Simulation summary

trigonal SnInBiCl$_6$ (P$\bar{3}$1c); r2SCAN+rVV10; absolute value of eQV_zz/h at the chlorine nucleus: 16.0 MHz; Cl NQR frequency ν$_{NQR}$ (highest line): 8.74 MHz
trigonal HfInTlBr$_6$ (P$\bar{3}$1c); r2SCAN+rVV10; absolute value of eQV_zz/h at the bromine nucleus: 104 MHz; Br NQR frequency ν$_{NQR}$ (highest line): 57.0 MHz
tetragonal Be$_2$BaN$_2$ (I4/mcm); r²SCAN; absolute value of eQV_zz/h at the beryllium nucleus: 1.61 MHz; Be NQR frequency ν$_{NQR}$ (highest line): 0.805 MHz; EFG tensor eigenvalue V$_{zz}$ for N: 3.39 ×10²¹ V/m²; asymmetry parameter η of the N EFG tensor: 0.45; absolute value of eQV_zz/h at the nitrogen nucleus: 1.68 MHz; N NQR frequency ν$_{NQR}$ (highest line): 1.45 MHz
cubic UCoBa$_2$O$_6$ (Fm$\bar{3}$m); r2SCAN+U; absolute value of eQV_zz/h at the cobalt nucleus: 98.0 MHz; Co NQR frequency ν$_{NQR}$ (highest line): 21.0 MHz; EFG tensor eigenvalue V$_{zz}$ for O: 2.29 ×10²¹ V/m²; asymmetry parameter η of the O EFG tensor: 0.11; absolute value of eQV_zz/h at the oxygen nucleus: 1.42 MHz; O NQR frequency ν$_{NQR}$ (highest line): 0.425 MHz
tetragonal CuO (I4/m); r2SCAN+U; absolute value of eQV_zz/h at the oxygen nucleus: 1.46 MHz; O NQR frequency ν$_{NQR}$ (highest line): 0.432 MHz
Rh4Pt2Sn2B (I4/mmm); r²SCAN; absolute value of eQV_zz/h at the boron nucleus: 0.196 MHz; B NQR frequency ν$_{NQR}$ (highest line): 0.098 MHz
monoclinic Ba$_6$Ge$_2$ON (P2$_1$/c); r2SCAN+rVV10; absolute value of eQV_zz/h at the oxygen nucleus: 0.154 MHz; O NQR frequency ν$_{NQR}$ (highest line): 0.045 MHz; EFG tensor eigenvalue V$_{zz}$ for N: -0.23 ×10²¹ V/m²; asymmetry parameter η of the N EFG tensor: 0.54; absolute value of eQV_zz/h at the nitrogen nucleus: 0.114 MHz; N NQR frequency ν$_{NQR}$ (highest line): 0.101 MHz
orthorhombic Au$_2$Rb$_5$OCl (Immm); r2SCAN+rVV10; absolute value of eQV_zz/h at the chlorine nucleus: 3.04 MHz; Cl NQR frequency ν$_{NQR}$ (highest line): 1.53 MHz
tetragonal Bi$_2$PdLa (P4/nmm); r2SCAN+rVV10; absolute value of eQV_zz/h at the palladium nucleus: 42.5 MHz; Pd NQR frequency ν$_{NQR}$ (highest line): 12.8 MHz
tetragonal Ni$_2$GdP$_2$ (I4/mmm); r²SCAN; absolute value of eQV_zz/h at the nickel nucleus: 5.24 MHz; Ni NQR frequency ν$_{NQR}$ (highest line): 2.62 MHz; EFG tensor eigenvalue V$_{zz}$ for P: 6.67 ×10²¹ V/m²; asymmetry parameter η of the P EFG tensor: 0.00
orthorhombic TiMnCs$_2$Se$_4$ (Fddd); r2SCAN+rVV10; absolute value of eQV_zz/h at the manganese nucleus: 26.2 MHz; Mn NQR frequency ν$_{NQR}$ (highest line): 7.75 MHz; EFG tensor eigenvalue V$_{zz}$ for Ti: -1.39 ×10²¹ V/m²; asymmetry parameter η of the Ti EFG tensor: 0.35; absolute value of eQV_zz/h at the titanium nucleus: 8.29 MHz; Ti NQR frequency ν$_{NQR}$ (highest line): 1.75 MHz
hexagonal Al$_3$PdLa$_2$ (P6$_3$/mmc); r²SCAN; absolute value of eQV_zz/h at the palladium nucleus: 14.5 MHz; Pd NQR frequency ν$_{NQR}$ (highest line): 4.34 MHz; EFG tensor eigenvalue V$_{zz}$ for Al: 1.53 ×10²¹ V/m²; asymmetry parameter η of the Al EFG tensor: 0.56; absolute value of eQV_zz/h at the aluminum nucleus: 5.43 MHz; Al NQR frequency ν$_{NQR}$ (highest line): 1.54 MHz
trigonal CoMgKCl$_6$ (P312); r2SCAN+U+rVV10; absolute value of eQV_zz/h at the magnesium nucleus: 1.88 MHz; Mg NQR frequency ν$_{NQR}$ (highest line): 0.563 MHz; EFG tensor eigenvalue V$_{zz}$ for Co: 0.54 ×10²¹ V/m²; asymmetry parameter η of the Co EFG tensor: 0.04; absolute value of eQV_zz/h at the cobalt nucleus: 5.53 MHz; Co NQR frequency ν$_{NQR}$ (highest line): 1.18 MHz
tetragonal SrBaSeF$_2$ (P4mm); r2SCAN+rVV10; absolute value of eQV_zz/h at the strontium nucleus: 13.1 MHz; Sr NQR frequency ν$_{NQR}$ (highest line): 2.18 MHz; EFG tensor eigenvalue V$_{zz}$ for Se: 0.136 ×10²¹ V/m²; asymmetry parameter η of the Se EFG tensor: 0.00; EFG tensor eigenvalue V$_{zz}$ for F: 1.09 ×10²¹ V/m²; asymmetry parameter η of the F EFG tensor: 0.08
LaNiNb2N4 (Cmcm); r²SCAN; absolute value of eQV_zz/h at the nickel nucleus: 21.9 MHz; Ni NQR frequency ν$_{NQR}$ (highest line): 11.8 MHz; EFG tensor eigenvalue V$_{zz}$ for Nb: -5.63 ×10²¹ V/m²; asymmetry parameter η of the Nb EFG tensor: 0.41; absolute value of eQV_zz/h at the niobium nucleus: 43.6 MHz; Nb NQR frequency ν$_{NQR}$ (highest line): 7.16 MHz
hexagonal Al$_3$AuCo$_2$Zr$_3$ (P$\bar{6}$2m); r²SCAN; absolute value of eQV_zz/h at the cobalt nucleus: 83.8 MHz; Co NQR frequency ν$_{NQR}$ (highest line): 18.0 MHz; EFG tensor eigenvalue V$_{zz}$ for Al: 2.00 ×10²¹ V/m²; asymmetry parameter η of the Al EFG tensor: 0.61; absolute value of eQV_zz/h at the aluminum nucleus: 7.08 MHz; Al NQR frequency ν$_{NQR}$ (highest line): 2.00 MHz